DFT results

| Formula | Symmetry | Theory | Mean atomic volume [A^3/atom] |
|---|---|---|---|
| V4Se3S | P-6m2 | r2SCAN | 17.8 |
| CuPaO4 | I4/mcm | r2SCAN | 11.6 |